Simulation summary

Task: estimate the HSE06 result for substitutional Si on the Ga site near the interface of Si3N4 on the polar faces of GaN (1.5 Å into the GaN from interface 2, the N face, (000-1), of GaN against Si3N4, at a site bonded to 4 N) (remark: one site in one model; shallow levels aren't counted).
Answer: stable charge from the valence band maximum to the conduction band minimum of GaN 1 e

Q: What does r²SCAN give for Mg on Ga's site with added H near the interface of pseudomorphic Al0.25Ga0.75N on GaN(0001) (3.7 Å into the GaN from interface 1, the Ga face, (0001), of GaN against Al0.25Ga0.75N) (remark: one site in one model; shallow levels aren't counted)?
A: The stable charge from the valence band maximum to the conduction band minimum of GaN is 0.00 e.